{"compound": "MgMn22B6", "space_group": "Fm-3m", "method": "r2SCAN meta-GGA", "remark": "the magnetic order is undecided", "largest atomic moment [μB]": 3.57, "magnetisation [T]": 0.14, "size of the spin polarisation at Fermi level [%]": 20, "lead of parallel spins over the best other order [meV per magnetic atom]": -259.9}